According to BEEF-vdW, interstitial H in Co7Al8 (space group P4/m) has a H–host binding energy for a single guest atom of -0.74 eV, a volume change on inserting one H atom of 3.3 Å³ and a change in the cell's net magnetic moment due to a single hydrogen interstitial of 0.00 μ_B.